Calculations on a neutral vacant tungsten site (6-fold site) in Nb$_{2}$WAlC$_{2}$ in P3m1 (48-atom cell, from the pure elements) with TM (remark: doubtful: it includes the strain energy of another functional's geometry) yield an E$_{form}$ of 2.05 eV.
With HISS, we obtain for a (001) film of LaPtGa2 (about 9 Å thick (on the ordered crystal's own axes), with Sn for the outermost Ga) a work function φ of 4.45 eV.
With DFT-r2SCAN, we obtain for the Co$_{2}$NiAg(110) surface in P4mm (7.3 Å film) a work function φ of 4.45 eV.
Calculations on a neutral Br vacancy in a sheet of YHBrI (36-atom cell, from the pure elements) with DFT-PBEsol yield an E$_{form}$ of 3.76 eV.
Calculations on a 2D form of ordered ZrS$_{1.75}$Se$_{0.25}$ in Cm (3 layers) with rVV10 yield an EA of 5.46 eV.
Calculations on the (010) surface of HT-TiPtGe in Pnma (3.9 Å film) with PET-MAD-S 1.6 (machine-learned potential) yield a specific surface energy of 1.77 J m-2.
Calculations on a neutral vacant zirconium site (4-fold site) in Zr$_{5}$TaGe$_{4}$ in P4/m (30-atom cell, from the pure elements) with vdW-DF-C09 (remark: doubtful: it includes the strain energy of another functional's geometry) yield an E$_{form}$ of 3.18 eV.
Calculations on a neutral vacant aluminum site in AlBN$_{2}$ in P-4m2 (32-atom cell) with DFT (LDA) (remark: doubtful) yield a M$_{tot}$ per cell of 0.234 μB and a maximum atom-resolved spin moment of 0.056 μB.